First-principles data

At the DFT-HSE06 level, a rhombohedral ordered Ba0.5Sr0.5Te(11-20) slab in #166 (t_film = 9.6 Å) shows a mean distance to the nearest neighbour of 3.276 Å, a distance between the film's outermost nuclei of 7.359 Å and a shortest distance between two atoms of 3.199 Å.
At the DFT-r2SCAN level, tetragonal titanium orthosilicate in #109 shows a formation energy of -3.1 eV/atom.
At the HISS level, orthorhombic Sr2Ag intermetallic in #62 shows a computed band gap of 0.0 eV.
At the DFT-PBEsol level, a substitutional aluminum impurity at the niobium site (7-fold site) in tetragonal niobium telluride (Nb5Te4) in #87 (6.67% Al substitution) (remark: doubtful: it relaxed to a cell whose proportions differ from the given one's by over 8%) shows a density of states within about 0.4 eV of the Fermi level of 0.603 states/eV per atom.
At the TM level, Cu2MoBr6 in R-3 shows a density of states within about 0.2 eV of the Fermi level of 0.534 states/eV per atom, a spin polarisation near the Fermi level of 97.88 % and a largest spin moment on one atom of 1.936 μB.
At the r2SCAN+D4 level, the (11-20) surface of Ga2Al2P3As in P3m1 (9.7 Å film) shows a surface energy of 0.9 J/m2.
According to DFT-r2SCAN, a (100) surface slab of hafnium tungsten silicide (HfWSi) (approx. thickness 10 Å, Ta instead of the outermost Hf) has a density of states within about 0.2 eV of the Fermi level of 0.635 states/eV per atom.
According to DFT-HSE06, the (0001) surface of Y2Pt6P in R-3m (22.7 Å film) (remark: doubtful: it includes the strain energy of another functional's geometry) has a surface energy of 1.0 J/m2.
According to DFT-HSE06, an orthorhombic SnCdTlKTe4(010) slab in #23 (t_film = 4.2 Å) has a surface energy of 0.2 J/m2.
According to DFT-PBEsol, a substitutional copper impurity at the zinc site in hexagonal SrMgZn intermetallic in #187 (1 in every 12 substituted) has a density of states within about 0.4 eV of the Fermi level of 0.750 states/eV per atom.
According to WC, the (110) surface of ZrRhAu in I4mm (12.1 Å film) has a work function of 4.2 eV.
According to DFT-HSE06, a neutral Ge interstitial in SnGe13 in P1 (28-atom cell) has a density of states within about 0.4 eV of the Fermi level of 0.112 states/eV per atom.
According to DFT-r2SCAN, a (11-20) slab of hexagonal BaPt intermetallic in #194 (t_film = 5.0 Å) has a computed band gap of 0.0 eV.
At the PET-MAD-S 1.6 (machine-learned potential) level, chalcopyrite silver indium sulfide shows a formation energy of -0.6 eV/atom.
According to DFT-PBEsol, tetragonal Co2NiAl intermetallic in #123 has a density of states within about 0.4 eV of the Fermi level of 1.181 states/eV per atom, a spin polarisation near the Fermi level of -61.70 % and a largest spin moment on one atom of 1.337 μB.
According to DFT (LDA), the (001) surface of VMo2 in C2/m (13.1 Å film) (remark: doubtful: it includes the strain energy of another functional's geometry) has a surface energy of 3.3 J/m2.
At the rev-vdW-DF2 level, a (100) slab of orthorhombic Ti3Ta intermetallic in #44 (t_film = 8.4 Å) shows a work function of 3.5 eV.
At the DFT-PBEsol level, P substituting for Te in La6IrTe2 in P31m (1 in 6) shows a substitution energy of 0.4 eV.
According to MS1, a two-dimensional structure of trigonal GeGaSbSe in #156 (1L nanosheet) has an electron affinity of 4.0 eV.
At the DFT-PBEsol level, rhombohedral ordered Hf0.5Zr0.5Cu3 in #148 (remark: without LO-TO splitting) shows a highest zone-center phonon frequency of 252 cm-1.
At the DFT (LDA) level, a substitutional silver impurity at the mercury site in tetragonal beryllium mercury sulfide (BeHgS2) in #115 (1 in every 8 substituted) (remark: doubtful: it includes the strain energy of another functional's geometry) shows a substitution energy of 0.6 eV.
At the DFT-r2SCAN level, a substitutional copper impurity at the silver site (5-fold site) in tetragonal Ba2Ag3GaAl4 intermetallic in #115 (6.67% Cu substitution) shows a lattice constant a of 4.591 Å, a lattice constant c of 11.06 Å, a mean distance from the doped site to its 5 nearest neighbours of 2.522 Å and a change in volume per atom of -0.656 %.
At the vdW-DF2 level, a rhombohedral Al2Ga3P2Sb3(11-20) slab in #160 (t_film = 8.3 Å) (remark: doubtful: it includes the strain energy of another functional's geometry) shows a surface energy of 0.4 J/m2.
According to DFT-PBEsol, a substitutional gallium impurity at the silicon site in trigonal TaZr2SiC4 in #156 (1 in every 4 substituted) has a density of states within about 0.4 eV of the Fermi level of 0.291 states/eV per atom.